DFT results

O vacancy close to the Si(001)/SiO2 interface (5.9 Å into the amorphous SiO2 from interface 1, total charge 0, reaction: Si-Si + a free H atom → Si• + H-Si, or a bridge of H) was studied in r²SCAN+rVV10 (remark: one path at one site in one model; the climb out of an intermediate well exceeds this barrier; more than one step, with one saddle converged; not checked against measurements), where its activation barrier in the forward direction equals 0.17 eV. a near-interface Ge dangling bond with three Ge back-bonds at GeO2/Ge(001) (1.5 Å into the Ge from interface 2, total charge 0, reaction: Ge• + NH3 → Ge-NH2 + H) was studied in r2SCAN (remark: one path at one site in one model; the bonds that change differ from those named; the released atom ends up bonded, not free; not checked against measurements), where its activation barrier in the forward direction equals 1.34 eV. Within r²SCAN+rVV10, a regular Al–O bond near the SiO2/Al0.25Ga0.75N interface on the polar faces (0.1 Å into the amorphous SiO2 from interface 1, the metal face, (0001), of Al0.25Ga0.75N against SiO2, total charge 0, reaction: Al-O + H2 → Al-H + H-O) (remark: one path at one site in one model; the reactants have a lower arrangement; not checked against measurements) is found to have an activation barrier in the forward direction of 0.60 eV and a reaction energy of 0.55 eV.